The (001) facet of tetragonal ZrIr2 [#141] (12.3 Å film) was studied in PBEsol, where its density of states within about 0.2 eV of the Fermi level equals 0.779 states/eV per atom. Within PBEsol, a neutral N interstitial in ScHf4In5 [P4/mmm] (40-atom cell) is found to have a density of states within about 0.4 eV of the Fermi level of 0.698 states/eV per atom. Within TM, the (110) facet of monoclinic La2AlSi [#11] (10.0 Å film) (remark: doubtful: it includes the strain energy of another functional's geometry) is found to have a surface energy of 1.31 J/m². Within OFR2, a substitutional Ir impurity at the Pt site (Ir_Pt) in trigonal Mg6Rh2Pt [#164] (1 in 4) is found to have a density of states within about 0.4 eV of the Fermi level of 0.315 states/eV per atom. Within LDA, neutral S on the Se site (S_Se) in monoclinic Ag2HgGeS2Se2 [#5] (32-atom cell, from the pure elements) (remark: doubtful: it includes the strain energy of another functional's geometry) is found to have a formation energy of -0.09 eV. Within PBEsol, orthorhombic MgPtPd4 [#65] is found to have a density of states within about 0.2 eV of the Fermi level of 1.013 states/eV per atom. Within AM05, a substitutional Co impurity at the Pt site (Co_Pt) in A15 V3Pt [#223] (1 in 8) (remark: doubtful: it includes the strain energy of another functional's geometry) is found to have a substitution energy of 0.99 eV. Within HSE06, GeBiTe3 [P-1] is found to have a calculated gap between filled and empty levels of 0.000 eV. Within r²SCAN+D3(BJ), a neutral S vacancy (V_S) (site 3 of 3) in orthorhombic Mo3ReS6Te2 [#25] (24-atom cell, from the pure elements) is found to have a formation energy of 3.50 eV. Within r²SCAN, the (010) facet of monoclinic CuAlSeTe [#9] (4.1 Å film) is found to have a surface energy of 0.34 J/m². Ti5Pt3 [P63/mcm] was studied in r²SCAN, where its density of states within about 0.4 eV of the Fermi level equals 0.974 states/eV per atom. Within PBEsol, Te substituting for Sb (8-fold site) in NaInSb [P1] (1 in 12) (remark: doubtful) is found to have a substitution energy of -0.42 eV. Within vdW-DF-cx, a neutral N vacancy (V_N) (3-fold site) in orthorhombic SrN6 [#70] (56-atom cell) is found to have a net spin moment of the cell of 1 μB and a largest spin moment on one atom of 0.428 μB. orthorhombic Mg2Y3Au3In [#38] was studied in PBEsol, where its volume equals 22.1 Å³ per atom. Within HSE12, CoPt2Ge4 [C2/m] is found to have a calculated band gap of 0.00 eV. Within PBEsol, a substitutional Mo impurity at the Hf site (Mo_Hf) in tetragonal Hf2NbPd9 [#123] (1 in 4) is found to have a density of states within about 0.4 eV of the Fermi level of 0.622 states/eV per atom, a spin polarisation near the Fermi level of 26.66 %, a net spin moment of the cell of 4.135 μB and a largest spin moment on one atom of 2.068 μB. Within r²SCAN+rVV10, cubic ordered ZnTe0.75S0.25 [#215] is found to have an energy of mixing from ZnS and ZnTe in the F-43m structure of 45.72 meV/atom. Within r²SCAN+D3(BJ)-ATM, a neutral La interstitial in CsLa2CuSe4 [Cmcm] (32-atom cell) (remark: doubtful: the moment doesn't fit the electron count, so bands are partly filled on this k-mesh) is found to have a net spin moment of the cell of 2.111 μB and a largest spin moment on one atom of 0.466 μB. Within r²SCAN, a substitutional H impurity at the O site (H_O) in ilmenite-type MgSiO3 (1 in 42) (remark: doubtful: the cell isn't fully relaxed) is found to have a net spin moment of the cell of 1 μB and a largest spin moment on one atom of 0.115 μB. Within r²SCAN+D4, a neutral K vacancy (V_K) (next to 4 K and 6 Tl) in orthorhombic KTl [#64] (24-atom cell) is found to have a net spin moment of the cell of 0.986 μB and a largest spin moment on one atom of 0.052 μB. hexagonal BaAuO2 [#194] was studied in r²SCAN (remark: doubtful: a missing or small moment may come from starting with too little spin, or none), where its density of states within about 0.2 eV of the Fermi level equals 1.608 states/eV per atom. The (100) surface of CdHg2Te3 [I-4m2] (9.2 Å film) was studied in LDA, where its ionization energy equals 5.26 eV. The (110) facet of tetragonal Ti2FePt [#123] (4.0 Å film) was studied in HSE06, where its density of states within about 0.2 eV of the Fermi level equals 0.527 states/eV per atom. Within HISS+SOC, a sheet of BiAsSe3 is found to have a calculated widest gap near the Fermi level of 1.039 eV and a calculated gap between filled and empty levels of 1.039 eV.